DFT results

According to rev-vdW-DF2, the SiHN(CH₃)₂ adsorbate on W(110) has a closest N(ads)–W(surf) contact of 2.29 angstrom, a closest Si(ads)–W(surf) contact of 2.45 angstrom, a closest H(ads)–W(surf) contact of 1.91 angstrom, a C–N bond length in the adsorbate of 1.48 angstrom, a N–Si bond length in the adsorbate of 1.85 angstrom and a Si–H bond length in the adsorbate of 1.67 angstrom.